DFT-PBE run on Al3GaSc2N6 (C2/m, no. 12) (remark: doubtful: it includes the strain energy of another functional's geometry) finished: enthalpy of mixing ΔH_mix from the R-3m end members ScAlN2 and GaAlN2 = 1.962 meV/atom